PBE gives tetragonal Tl₃CdCl₅ in #140 a cell volume per atom of 31.5 Å³ per atom.

r2SCAN+U predicts that Fe3O4 in I212121 has a calculated minimum direct band gap of 0.86 eV.

HSE06 predicts that orthorhombic TlCuTiSe₃ in #63 has a formation energy per atom of -0.82 eV/atom.

r2SCAN+rVV10 predicts that hexagonal CsCo₃Te₃ in #176 has a net spin moment of 0.00 μB/atom.

r2SCAN gives orthorhombic NaPrMn₂Se₄ in #74 a cell volume per atom of 23.5 Å³ per atom.

r2SCAN predicts that V5C2N3 in I4/mmm has a net spin moment of 0.00 μB/atom.

r2SCAN+rVV10 predicts that monoclinic Li₂CrI₄ in #12 has a cell volume per atom of 29.5 Å³ per atom.

r2SCAN+rVV10 predicts that monoclinic MnSbSe₂I in #12 has a calculated minimum direct band gap of 1.24 eV.

r2SCAN predicts that monoclinic Fe₃V₂O₈ in #12 has an energy of the FM state above the lowest magnetic order (collinear or noncollinear) of 0.0 meV per magnetic atom.

r2SCAN gives orthorhombic PaUO₅ in #51 a mass density of 8.09 g/cc and a cohesive energy Ec of 7.39 eV/atom.

r2SCAN+U gives CoHfF6 in R-3 a mass density of 4.92 g/cc and an energy above the convex hull of competing phases of 15 meV/atom.

PBE gives orthorhombic DyPt₂Ga in #62 a shear modulus μ of 41.9 GPa and a Young's modulus of 113 GPa.

r2SCAN predicts that orthorhombic Nd₂TiO₅ (remark: 4f moments left out) has a net spin moment of 0.00 μB/atom.

r2SCAN predicts that VClF2 in P42/mnm has a mass density of 3.47 g/cc, an energy above the convex hull of competing phases of 38 meV/atom and a cohesive energy Ec of 4.63 eV/atom.

HSE06 gives triclinic Rb₃Na₂Lu₅O₁₀ in #2 a calculated minimum direct band gap of 4.83 eV.

PBE predicts that Ca2FeN2 in C2/m has a mass density of 3.48 g/cc, an energy above the convex hull of competing phases of -1 meV/atom and a cohesive energy Ec of 4.59 eV/atom.

PBEsol+DMFT at 600 K with a fixed double counting, paramagnetic gives tetragonal YCrFeGe₂ in #119 (double counting: fixed, kelvin: 600) an energy gap from paramagnetic DMFT of 0.0 eV, a long-time local moment from DMFT of 2.5 Bohr magnetons and an instantaneous local moment from dynamical mean-field theory of 3.09 Bohr magnetons.

r2SCAN+rVV10 predicts that rhombohedral SrCdSe₂ in #160 has a mass density of 4.34 g/cc, an energy above the convex hull of competing phases of 269 meV/atom and a cohesive energy Ec of 3.46 eV/atom.

PBE gives DyNi2Si2 in I4/mmm a cell volume per atom of 15.0 Å³ per atom.

r2SCAN predicts that hexagonal CoNi₃As₄ in #194 has a net spin moment of 0.06 μB/atom.

r2SCAN gives La4LuIrPb2 in I4/mcm a net spin moment of 0.02 μB/atom.

r2SCAN+rVV10 predicts that orthorhombic Ba₂ZnAs₂ in #72 has a B0 of 43 GPa.

r2SCAN+rVV10 predicts that cubic Li₂SrPb in #225 has a formation energy per atom of -0.51 eV/atom.

r2SCAN with spin-orbit coupling gives Zn3Al2Sb2Te3 in Imm2 a r²SCAN spin-splitting energy ΔE at the VBM of 1 meV, a valence-band-edge Rashba constant calculated with r²SCAN of 0.07 eV Å, a proportion of spin along one axis at the top of the valence band (r2SCAN meta-GGA) of 97 %, an overall single-axis fraction of the VBM spin texture (r2SCAN) of 97 % and a spin splitting at the bottom of the conduction band with the r2SCAN meta-GGA of 0.000 meV.